Simulation summary

In₄Sn₄BiSb₃ (No. 215); HSE (remark: doubtful: the cell and its end members may not have kept one structure); formation energy referenced to the F-43m phases of InSnBi and InSnSb -0.229 meV atom⁻¹